DFT results

## CeAl2Ge2 (P-3m1), (11-20) facet, 8.5 Å thick film
optB86b-vdW+SOC results
remark: doubtful
net moment: 0.19 μB/atom

## PdAu14In (Amm2), neutral H interstitial defect, supercell of 32 atoms
r²SCAN results
density of states within about 0.4 eV of the Fermi level: 0.273 states/eV per atom

## Mn5Co6Ge (Immm), neutral Ge-on-Mn antisite (site 2 of 3), supercell of 24 atoms
r²SCAN results
density of states within about 0.4 eV of the Fermi level: 0.620 states/eV per atom
spin polarisation near the Fermi level: 48.61 %
net spin moment of the cell: 39.08 μB
largest spin moment on one atom: 3.173 μB

## molybdenum(VI) oxide-II, Sn at the Mo position, 1 out of 8
r2SCAN+rVV10 results
lattice constant a: 3.920 Å
lattice constant b: 3.702 Å
lattice constant c: 7.060 Å
mean distance from the doped site to its 4 nearest neighbours: 2.014 Å
change in volume per atom: 0.809 %